Calculated properties

compound  system  method  remark  result
gaseous As(OEt)2  name: diethoxoarsenic  G0W0@ωB97X-D3(BJ)//ωB97X-D3(BJ)  not checked against measurements  binding energy of occupied level 7 counted down from the HOMO, degenerate levels counted once 11.8 eV; binding energy of occupied level 8 counted down from the HOMO, degenerate levels counted once 12.9 eV; binding energy of occupied level 9 counted down from the HOMO, degenerate levels counted once 13.2 eV; binding energy of occupied level 10 counted down from the HOMO, degenerate levels counted once 13.7 eV; binding energy of occupied level 11 counted down from the HOMO, degenerate levels counted once 14.3 eV; binding energy of occupied level 12 counted down from the HOMO, degenerate levels counted once 14.3 eV
gaseous NHF2  name: difluoroamine  G0W0@ωB97X-D3(BJ)//ωB97X-D3(BJ)  not checked against measurements  binding energy of occupied level 7 counted down from the HOMO, degenerate levels counted once 20.5 eV; binding energy of occupied level 8 counted down from the HOMO, degenerate levels counted once 27.5 eV; binding energy of occupied level 9 counted down from the HOMO, degenerate levels counted once 38.3 eV; binding energy of occupied level 10 counted down from the HOMO, degenerate levels counted once 40.6 eV
gaseous GaMe2(AsH3)  name: (arsine)dimethylgallium  G0W0@ωB97X-D3(BJ)//ωB97X-D3(BJ)  not checked against measurements  binding energy of occupied level 7 counted down from the HOMO, degenerate levels counted once 13.5 eV; binding energy of occupied level 8 counted down from the HOMO, degenerate levels counted once 13.6 eV; binding energy of occupied level 9 counted down from the HOMO, degenerate levels counted once 13.9 eV; binding energy of occupied level 10 counted down from the HOMO, degenerate levels counted once 13.9 eV; binding energy of occupied level 11 counted down from the HOMO, degenerate levels counted once 21.2 eV; binding energy of occupied level 12 counted down from the HOMO, degenerate levels counted once 21.4 eV
gaseous WH2Cl3  name: trichlorodihydridotungsten  G0W0@ωB97X-D3(BJ)//ωB97X-D3(BJ)  not checked against measurements; a structure keeps a stray imaginary mode  binding energy of occupied level 7 counted down from the HOMO, degenerate levels counted once 13.6 eV; binding energy of occupied level 8 counted down from the HOMO, degenerate levels counted once 14.0 eV; binding energy of occupied level 9 counted down from the HOMO, degenerate levels counted once 14.3 eV; binding energy of occupied level 10 counted down from the HOMO, degenerate levels counted once 14.9 eV; binding energy of occupied level 11 counted down from the HOMO, degenerate levels counted once 25.1 eV; binding energy of occupied level 12 counted down from the HOMO, degenerate levels counted once 25.6 eV
gaseous Co(CO)(NO)(CNMe)  name: carbonyl(methyl isocyanide)(nitrosyl)cobalt  G0W0@ωB97X-D3(BJ)//ωB97X-D3(BJ)  not checked against measurements; spin-contaminated  binding energy of occupied level 7 counted down from the HOMO, degenerate levels counted once 8.8 eV; binding energy of occupied level 8 counted down from the HOMO, degenerate levels counted once 9.4 eV; binding energy of occupied level 9 counted down from the HOMO, degenerate levels counted once 13.4 eV; binding energy of occupied level 10 counted down from the HOMO, degenerate levels counted once 13.6 eV; binding energy of occupied level 11 counted down from the HOMO, degenerate levels counted once 13.7 eV; binding energy of occupied level 12 counted down from the HOMO, degenerate levels counted once 14.0 eV
gaseous Sn(OtBu)3  name: tris(tert-butoxo)tin  G0W0@ωB97X-D3(BJ)//ωB97X-D3(BJ)  not checked against measurements  binding energy of occupied level 7 counted down from the HOMO, degenerate levels counted once 11.2 eV; binding energy of occupied level 8 counted down from the HOMO, degenerate levels counted once 12.3 eV; binding energy of occupied level 9 counted down from the HOMO, degenerate levels counted once 12.6 eV; binding energy of occupied level 10 counted down from the HOMO, degenerate levels counted once 13.0 eV; binding energy of occupied level 11 counted down from the HOMO, degenerate levels counted once 13.0 eV; binding energy of occupied level 12 counted down from the HOMO, degenerate levels counted once 13.5 eV
gaseous SiHFBrI  name: bromofluoroiodosilane  G0W0@ωB97X-D3(BJ)//ωB97X-D3(BJ)  -  binding energy of occupied level 7 counted down from the HOMO, degenerate levels counted once 16.5 eV; binding energy of occupied level 8 counted down from the HOMO, degenerate levels counted once 16.7 eV; binding energy of occupied level 9 counted down from the HOMO, degenerate levels counted once 19.1 eV
gaseous Co(vtms)(CO)(NO)  name: carbonyl(nitrosyl)(vinyltrimethylsilane)cobalt  G0W0@ωB97X-D3(BJ)//ωB97X-D3(BJ)  not checked against measurements; spin-contaminated  binding energy of occupied level 7 counted down from the HOMO, degenerate levels counted once 10.5 eV; binding energy of occupied level 8 counted down from the HOMO, degenerate levels counted once 10.6 eV; binding energy of occupied level 9 counted down from the HOMO, degenerate levels counted once 10.8 eV; binding energy of occupied level 10 counted down from the HOMO, degenerate levels counted once 11.0 eV; binding energy of occupied level 11 counted down from the HOMO, degenerate levels counted once 11.0 eV; binding energy of occupied level 12 counted down from the HOMO, degenerate levels counted once 11.4 eV
gaseous Al(OH2)  name: aquaaluminium  G0W0@ωB97X-D3(BJ)//ωB97X-D3(BJ)  not checked against measurements; a structure keeps a stray imaginary mode  binding energy of occupied level 7 counted down from the HOMO, degenerate levels counted once 34.1 eV
gaseous ZrOI2  name: diiodooxozirconium  G0W0@ωB97X-D3(BJ)//ωB97X-D3(BJ)  not checked against measurements  binding energy of occupied level 7 counted down from the HOMO, degenerate levels counted once 20.9 eV; binding energy of occupied level 8 counted down from the HOMO, degenerate levels counted once 26.7 eV; binding energy of occupied level 9 counted down from the HOMO, degenerate levels counted once 38.6 eV
gaseous NiH(dmap)  name: (1-dimethylamino-2-propoxo)hydridonickel  G0W0@ωB97X-D3(BJ)//ωB97X-D3(BJ)  not checked against measurements  binding energy of occupied level 7 counted down from the HOMO, degenerate levels counted once 10.4 eV; binding energy of occupied level 8 counted down from the HOMO, degenerate levels counted once 10.5 eV; binding energy of occupied level 9 counted down from the HOMO, degenerate levels counted once 10.6 eV; binding energy of occupied level 10 counted down from the HOMO, degenerate levels counted once 11.3 eV; binding energy of occupied level 11 counted down from the HOMO, degenerate levels counted once 11.4 eV; binding energy of occupied level 12 counted down from the HOMO, degenerate levels counted once 11.6 eV
gaseous Mo(O)Me  name: methyloxomolybdenum  G0W0@ωB97X-D3(BJ)//ωB97X-D3(BJ)  not checked against measurements  binding energy of occupied level 7 counted down from the HOMO, degenerate levels counted once 12.8 eV; binding energy of occupied level 8 counted down from the HOMO, degenerate levels counted once 13.1 eV; binding energy of occupied level 9 counted down from the HOMO, degenerate levels counted once 13.2 eV; binding energy of occupied level 10 counted down from the HOMO, degenerate levels counted once 14.1 eV; binding energy of occupied level 11 counted down from the HOMO, degenerate levels counted once 14.2 eV; binding energy of occupied level 12 counted down from the HOMO, degenerate levels counted once 14.3 eV
gaseous RhH(CO)4  name: tetracarbonylhydridorhodium  G0W0@ωB97X-D3(BJ)//ωB97X-D3(BJ)  not checked against measurements  binding energy of occupied level 7 counted down from the HOMO, degenerate levels counted once 16.8 eV; binding energy of occupied level 8 counted down from the HOMO, degenerate levels counted once 19.2 eV; binding energy of occupied level 9 counted down from the HOMO, degenerate levels counted once 19.7 eV; binding energy of occupied level 10 counted down from the HOMO, degenerate levels counted once 35.3 eV
gaseous MoOBr3  name: tribromooxomolybdenum  G0W0@ωB97X-D3(BJ)//ωB97X-D3(BJ)  not checked against measurements  binding energy of occupied level 7 counted down from the HOMO, degenerate levels counted once 12.0 eV; binding energy of occupied level 8 counted down from the HOMO, degenerate levels counted once 12.3 eV; binding energy of occupied level 9 counted down from the HOMO, degenerate levels counted once 12.6 eV; binding energy of occupied level 10 counted down from the HOMO, degenerate levels counted once 12.9 eV; binding energy of occupied level 11 counted down from the HOMO, degenerate levels counted once 13.2 eV; binding energy of occupied level 12 counted down from the HOMO, degenerate levels counted once 13.2 eV
gaseous IF7  name: iodine heptafluoride  G0W0@ωB97X-D3(BJ)//ωB97X-D3(BJ)  -  binding energy of occupied level 7 counted down from the HOMO, degenerate levels counted once 18.8 eV
gaseous Cr(CO)5  name: pentacarbonylchromium  G0W0@ωB97X-D3(BJ)//ωB97X-D3(BJ)  not checked against measurements  binding energy of occupied level 7 counted down from the HOMO, degenerate levels counted once 15.3 eV; binding energy of occupied level 8 counted down from the HOMO, degenerate levels counted once 15.8 eV; binding energy of occupied level 9 counted down from the HOMO, degenerate levels counted once 16.1 eV; binding energy of occupied level 10 counted down from the HOMO, degenerate levels counted once 16.7 eV; binding energy of occupied level 11 counted down from the HOMO, degenerate levels counted once 18.4 eV; binding energy of occupied level 12 counted down from the HOMO, degenerate levels counted once 18.9 eV
gaseous PO(OH)  name: hydroxooxophosphorus  G0W0@ωB97X-D3(BJ)//ωB97X-D3(BJ)  not checked against measurements  binding energy of occupied level 7 counted down from the HOMO, degenerate levels counted once 20.9 eV; binding energy of occupied level 8 counted down from the HOMO, degenerate levels counted once 30.9 eV; binding energy of occupied level 9 counted down from the HOMO, degenerate levels counted once 33.5 eV
gaseous ZrCp  name: (cyclopentadienyl)zirconium  G0W0@ωB97X-D3(BJ)//ωB97X-D3(BJ)  not checked against measurements; a ground state's spin is unsure  binding energy of occupied level 7 counted down from the HOMO, degenerate levels counted once 13.7 eV; binding energy of occupied level 8 counted down from the HOMO, degenerate levels counted once 17.4 eV; binding energy of occupied level 9 counted down from the HOMO, degenerate levels counted once 17.9 eV; binding energy of occupied level 10 counted down from the HOMO, degenerate levels counted once 22.3 eV; binding energy of occupied level 11 counted down from the HOMO, degenerate levels counted once 26.6 eV; binding energy of occupied level 12 counted down from the HOMO, degenerate levels counted once 33.8 eV
gaseous CuF(dmap)  name: (1-dimethylamino-2-propoxo)fluorocopper  G0W0@ωB97X-D3(BJ)//ωB97X-D3(BJ)  not checked against measurements  binding energy of occupied level 7 counted down from the HOMO, degenerate levels counted once 11.7 eV; binding energy of occupied level 8 counted down from the HOMO, degenerate levels counted once 12.1 eV; binding energy of occupied level 9 counted down from the HOMO, degenerate levels counted once 12.2 eV; binding energy of occupied level 10 counted down from the HOMO, degenerate levels counted once 12.3 eV; binding energy of occupied level 11 counted down from the HOMO, degenerate levels counted once 12.6 eV; binding energy of occupied level 12 counted down from the HOMO, degenerate levels counted once 12.8 eV
gaseous CH3CHF  name: 1-fluoroethyl radical  G0W0@ωB97X-D3(BJ)//ωB97X-D3(BJ)  not checked against measurements  binding energy of occupied level 7 counted down from the HOMO, degenerate levels counted once 16.6 eV; binding energy of occupied level 8 counted down from the HOMO, degenerate levels counted once 16.9 eV; binding energy of occupied level 9 counted down from the HOMO, degenerate levels counted once 17.9 eV; binding energy of occupied level 10 counted down from the HOMO, degenerate levels counted once 20.7 eV; binding energy of occupied level 11 counted down from the HOMO, degenerate levels counted once 21.2 eV; binding energy of occupied level 12 counted down from the HOMO, degenerate levels counted once 24.8 eV
gaseous Nb(CF3)Cl4  name: tetrachloro(trifluoromethyl)niobium  G0W0@ωB97X-D3(BJ)//ωB97X-D3(BJ)  not checked against measurements  binding energy of occupied level 7 counted down from the HOMO, degenerate levels counted once 13.6 eV; binding energy of occupied level 8 counted down from the HOMO, degenerate levels counted once 13.6 eV; binding energy of occupied level 9 counted down from the HOMO, degenerate levels counted once 14.3 eV; binding energy of occupied level 10 counted down from the HOMO, degenerate levels counted once 14.7 eV; binding energy of occupied level 11 counted down from the HOMO, degenerate levels counted once 15.2 eV; binding energy of occupied level 12 counted down from the HOMO, degenerate levels counted once 15.8 eV
gaseous ScI  name: scandium monoiodide  G0W0@ωB97X-D3(BJ)//ωB97X-D3(BJ)  not checked against measurements; a ground state's spin is unsure  binding energy of occupied level 7 counted down from the HOMO, degenerate levels counted once 38.9 eV
gaseous MoBr2(CO)4  name: dibromotetracarbonylmolybdenum  G0W0@ωB97X-D3(BJ)//ωB97X-D3(BJ)  not checked against measurements  binding energy of occupied level 7 counted down from the HOMO, degenerate levels counted once 11.3 eV; binding energy of occupied level 8 counted down from the HOMO, degenerate levels counted once 12.0 eV; binding energy of occupied level 9 counted down from the HOMO, degenerate levels counted once 12.2 eV; binding energy of occupied level 10 counted down from the HOMO, degenerate levels counted once 15.0 eV; binding energy of occupied level 11 counted down from the HOMO, degenerate levels counted once 16.3 eV; binding energy of occupied level 12 counted down from the HOMO, degenerate levels counted once 17.0 eV
gaseous Ta(NtBu)F2  name: (tert-butylimido)difluorotantalum  G0W0@ωB97X-D3(BJ)//ωB97X-D3(BJ)  not checked against measurements  binding energy of occupied level 7 counted down from the HOMO, degenerate levels counted once 14.0 eV; binding energy of occupied level 8 counted down from the HOMO, degenerate levels counted once 14.8 eV; binding energy of occupied level 9 counted down from the HOMO, degenerate levels counted once 14.9 eV; binding energy of occupied level 10 counted down from the HOMO, degenerate levels counted once 15.2 eV; binding energy of occupied level 11 counted down from the HOMO, degenerate levels counted once 15.3 eV; binding energy of occupied level 12 counted down from the HOMO, degenerate levels counted once 15.3 eV